Computed values

MS2 gives BaSrTi2O6 (Fm-3m) a calculated E_gap of 2.17 eV. Measurements on Ba0.5Sr0.5TiO3 (alloy, Pm-3m) find an optical gap of 3.2 eV (film, spin-coated at 8000 rpm on Si(100), annealed 850 C, reflectance Tauc plot).
GW (G0W0 from LDA) predicts that HfSnS4 (P-3m1) has a calculated E_gap of 1.85 eV.